* Cs$_3$(N$_3$)Te (space group Cm): r²SCAN computed band gap 2.16 eV
* NaBiHf$_2$O$_6$ (space group R3): HSE computed E$_g$^dir 4.38 eV
* KInTe (space group P6$_3$/mmc): r²SCAN magnetic moment per atom 0.00 μ_B/atom
* orthorhombic BiSbSe$_3$ (space group Pnma): r2SCAN+D4 computed band gap 1.14 eV
* Cd$_5$I$_8$Br$_2$ (space group C2): GGA-PBE computed E$_g$^dir 2.97 eV
* Mn$_2$TiRuO$_6$ (space group P1), start: HSE06: spin-polarised G₀W₀@HSE06 onset of empty d states above E$_C$ in HSE06-based G0W0 0.00 eV
* Cu$_4$Be$_3$B$_3$S$_{10}$ (space group C2): GGA-PBE shear modulus 53 GPa, Young's modulus 135 GPa
* K$_5$Ag$_3$F$_{12}$ (space group P-1): r²SCAN density 3.75 g/cm³, cohesive energy 3.35 eV per atom
* K$_2$CuPtCl$_6$ (space group P2$_1$): r2SCAN+rVV10 average volume per atom 24.9 Å³/atom
* Ra$_2$LaOsO$_6$ (space group Fm-3m): HSE maximum local moment m$_{max}$ 1.43 μ_B, magnetisation μ$_{0M}$ 0.00 T, FM stabilisation energy against the most favourable competing order -38 meV per magnetic atom
* lithium aluminide (space group P6$_3$/mmc): GGA-PBE computed band gap 0.00 eV [expt.: LiAl (NaTl type, Fd-3m): band gap 0 eV (metallic, no gap)]
* PbCdIn2Te4 (space group R3m): r2SCAN+rVV10 average volume per atom 32.6 Å³/atom
* Ti$_3$WC$_4$ (space group Pm-3m): r²SCAN magnetic moment per atom 0.00 μ_B/atom
* CoMoO5P (space group C2/c): r2SCAN+U maximum local moment m$_{max}$ 2.61 μ_B, magnetisation μ$_{0M}$ 0.00 T, FM stabilisation energy against the most favourable competing order -36 meV per magnetic atom
* UBO$_4$ (space group I4$_1$/amd): r2SCAN+U maximum local moment m$_{max}$ 0.88 μ_B, magnetisation μ$_{0M}$ 0.00 T, FM stabilisation energy against the most favourable competing order -8 meV per magnetic atom
* GdRh$_3$Si$_2$ (space group Imma): GGA-PBE E$_f$ -1.06 eV per atom
* Ti$_2$Ni$_5$Pt (space group Cmcm): r²SCAN density 10.04 g/cm³, energy relative to the most stable decomposition products 10 meV atom⁻¹, cohesive energy 5.35 eV per atom, DOS at E$_F$ 0.15 per eV per atom
* KVWBr$_6$ (space group P312): r2SCAN+U E$_f$ -1.13 eV per atom
* Th4BC2 (space group I4/mmm): r²SCAN magnetic moment per atom 0.00 μ_B/atom
* SiPN$_3$ (space group P2$_1$): r²SCAN shear modulus 117 GPa, Young's modulus 277 GPa
* D022-TiGa3 (space group I4/mmm): the RPA on formation and cohesion (on PBEsol's orbitals) cohesive energy in the random-phase approximation 3.48 eV per atom
* VCrGeC (space group P6$_3$mc): r²SCAN computed band gap 0.00 eV
* Ni(OH)F (space group Pmn21): r2SCAN+U average volume per atom 8.6 Å³/atom
* FeV$_3$O$_9$ (space group P6$_3$/m): r2SCAN+U magnetic moment per atom 0.00 μ_B/atom
* Ba$_2$PuNbO$_6$ (space group C2/m): r²SCAN average volume per atom 15.7 Å³/atom
* lutetium oxyiodide (space group P4/nmm): vdW-DF-cx density 7.89 g/cm³, energy relative to the most stable decomposition products -98 meV atom⁻¹
* Ag$_2$IrO$_2$(AsO$_4$) (space group C2/m): r²SCAN average volume per atom 13.3 Å³/atom
* NaCu2P (space group Cmcm): r²SCAN incompressibility 59 GPa, shear modulus 30 GPa, Young's modulus 78 GPa
* Mn$_6$Sb$_2$Se$_3$ (space group R3m): r2SCAN+rVV10 average volume per atom 20.5 Å³/atom
* Pb$_2$(C$_2$O$_4$)F$_2$ (space group C2/m): HSE computed band gap 4.17 eV
* CuFeCl$_4$ (space group P-42c): r2SCAN+U density 2.91 g/cm³, energy relative to the most stable decomposition products 57 meV atom⁻¹
* CsNa2Bi (space group P63/mmc): r2SCAN+rVV10 density 4.65 g/cm³, cohesive energy 1.84 eV per atom